We ran DFT-PBEsol on GaSc2YC (space group P4/mmm) and found that its lowest zone-center optical phonon frequency (negative if imaginary) is 89.05 cm^-1.
We ran PET-OMAD-S (machine-learned potential) on Zn5CdS5Se (space group P3m1) and found that its lowest zone-center optical phonon frequency (negative if imaginary) is 33.20 cm^-1.
When Ni5Ti (space group C2/m) is calculated with MEAM (force field), the lowest zone-center optical phonon frequency (negative if imaginary) is 155.6 cm^-1.
We ran hybrid DFT (HSE06) on Ga2AuCuLa (space group I-4m2) and found that its lowest zone-center optical phonon frequency (negative if imaginary) is 21.31 cm^-1.
We ran DFT-PBEsol on In2Ni3AgZr2 (space group P-4m2) and found that its lowest zone-center optical phonon frequency (negative if imaginary) is 50.68 cm^-1.
We ran PET-OMat-S (machine-learned potential) on InFeCe3 (space group Pm-3m) and found that its lowest zone-center optical phonon frequency (negative if imaginary) is 50.87 cm^-1.
When Ag2Pt5V (space group I4/mmm) is calculated with PET-OMat-S (machine-learned potential), the lowest zone-center optical phonon frequency (negative if imaginary) is 77.59 cm^-1.
We ran SOGGA on RuRhPtAl (space group F-43m) and found that its lowest zone-center optical phonon frequency (negative if imaginary) is 93.77 cm^-1.
When CoIrSr (space group Imma) is calculated with DFT-PBEsol, the lowest zone-center optical phonon frequency (negative if imaginary) is 40.73 cm^-1.
We ran DFT-PBEsol on AuW2Se4 (space group Fd-3m) and found that its lowest zone-center optical phonon frequency (negative if imaginary) is -196.9 cm^-1.
When Ru8W (space group I4/mmm) is calculated with hybrid DFT (HSE06), the lowest zone-center optical phonon frequency (negative if imaginary) is 115.5 cm^-1.
We ran DFT-PBEsol on AlFeRuZr (space group F-43m) and found that its lowest zone-center optical phonon frequency (negative if imaginary) is 192.2 cm^-1.
When BiSeO (space group I4/mmm) is calculated with DFT-PBEsol, the lowest zone-center optical phonon frequency (negative if imaginary) is 52.63 cm^-1.
We ran PET-MAD-S 1.6 (machine-learned potential) on AgFr2Br6 (space group Fm-3m) and found that its lowest zone-center optical phonon frequency (negative if imaginary) is 15.11 cm^-1.
We ran SevenNet-0 (machine-learned potential) on Pd2TiZr (space group P4/mmm) and found that its lowest zone-center optical phonon frequency (negative if imaginary) is -56.36 cm^-1.
We ran SevenNet-0 (machine-learned potential) on ZnKRbS (space group F-43m) and found that its lowest zone-center optical phonon frequency (negative if imaginary) is -55.41 cm^-1.
We ran EAM (force field) on Cu2PtTa (space group Pmmn) and found that its lowest zone-center optical phonon frequency (negative if imaginary) is 70.34 cm^-1.
When Ni3Co3Fe (space group I4mm) is calculated with PET-OMat-S (machine-learned potential), the lowest zone-center optical phonon frequency (negative if imaginary) is 90.89 cm^-1.
When Zn5MgS6 (space group C222) is calculated with DFT-PBEsol, the lowest zone-center optical phonon frequency (negative if imaginary) is 76.79 cm^-1, the mean clamped-ion dielectric constant is 5.694 and the direction-averaged n(0) is 2.386.
We ran PET-OMat-S+D3(BJ) (machine-learned potential) on HgCuNaSiS4 (space group I-4) and found that its lowest zone-center optical phonon frequency (negative if imaginary) is 37.83 cm^-1.
We ran hybrid DFT (HSE06) on Zn4RuLu (space group F-43m) and found that its lowest zone-center optical phonon frequency (negative if imaginary) is 94.99 cm^-1.
When NiPdCoFe3 (space group P3m1) is calculated with EAM (force field), the lowest zone-center optical phonon frequency (negative if imaginary) is 130.6 cm^-1.
We ran SevenNet-0 (machine-learned potential) on Nb3Ta3Ti2 (space group Immm) and found that its lowest zone-center optical phonon frequency (negative if imaginary) is 41.51 cm^-1.
We ran DFT-PBEsol on hexagonal lanthanum oxysulfide ((0001) in-plane biaxial strain of +3%) and found that its lowest zone-center optical phonon frequency (negative if imaginary) is 102.4 cm^-1.